HfS2 (R-3m) / the study of doping limits (r2SCAN+rVV10, against HSE06's band edges) / n-type doping limit below the conduction-band bottom -1.08 eV / p-type doping limit above the valence-band top 0.63 eV
MgZn2Se3 (Cc) / the study of doping limits (r2SCAN, against HSE06's band edges) / n-type doping limit below the conduction-band bottom -0.11 eV / p-type doping limit above the valence-band top -0.15 eV / lower doping limit -0.15 eV
chalcopyrite CuGaS2 / the study of doping limits (r2SCAN, against HSE06's band edges) / n-type doping limit below the conduction-band bottom 0.705 eV / p-type doping limit above the valence-band top -0.33 eV
stannite-type Cu2MgSnS4 / the study of doping limits (r2SCAN+rVV10, against HSE06's band edges) / n-type doping limit below the conduction-band bottom 0.69 eV / p-type doping limit above the valence-band top 0.17 eV / lower doping limit 0.17 eV
Ag3AsS4 (I-42m) / the study of doping limits (r2SCAN, against HSE06's band edges) / n-type doping limit below the conduction-band bottom 0.322 eV / p-type doping limit above the valence-band top 0.29 eV
perovskite SrBiO3 / the study of doping limits (r2SCAN, against HSE06's band edges) / n-type doping limit below the conduction-band bottom 0.54 eV / p-type doping limit above the valence-band top 0.21 eV
K2ZnSiTe4 (I-42m) / the study of doping limits (r2SCAN, against HSE06's band edges) / n-type doping limit below the conduction-band bottom 0.65 eV / p-type doping limit above the valence-band top 0.33 eV / higher doping limit 0.65 eV
chalcopyrite MgGeP2 / the study of doping limits (r2SCAN+rVV10, against HSE06's band edges) / n-type doping limit below the conduction-band bottom 0.15 eV / p-type doping limit above the valence-band top 0.38 eV / lower doping limit 0.15 eV
Cd3Te2Se (Cc) / the study of doping limits (r2SCAN+rVV10, against HSE06's band edges) / n-type doping limit below the conduction-band bottom -0.50 eV / p-type doping limit above the valence-band top -0.19 eV / lower doping limit -0.50 eV
pucherite (BiVO4) / the study of doping limits (r2SCAN, against HSE06's band edges) / n-type doping limit below the conduction-band bottom 0.33 eV / p-type doping limit above the valence-band top 1.47 eV
CuCd2GaTe4 (I-42m) / the study of doping limits (r2SCAN, against HSE06's band edges) / n-type doping limit below the conduction-band bottom 0.36 eV / p-type doping limit above the valence-band top 0.23 eV
LiNbO3-type ZnTiO3 (R3c) / the study of doping limits (r2SCAN, against HSE06's band edges) / n-type doping limit below the conduction-band bottom 0.91 eV / p-type doping limit above the valence-band top 2.04 eV
Y2Se2S (Immm) / the study of doping limits (r2SCAN+rVV10, against HSE06's band edges) / n-type doping limit below the conduction-band bottom -0.99 eV / p-type doping limit above the valence-band top 0.72 eV
LaLuO3 (Pnma) / the study of doping limits (r2SCAN, against HSE06's band edges) / n-type doping limit below the conduction-band bottom 1.07 eV / p-type doping limit above the valence-band top 0.68 eV
CaAg2O4 (I41/a) / the study of doping limits (r2SCAN, against HSE06's band edges) / n-type doping limit below the conduction-band bottom -1.22 eV / p-type doping limit above the valence-band top 0.38 eV
Na5BaI7 (Cmcm) / the study of doping limits (r2SCAN+rVV10, against HSE06's band edges) / n-type doping limit below the conduction-band bottom -0.05 eV / p-type doping limit above the valence-band top 0.39 eV / higher doping limit 0.39 eV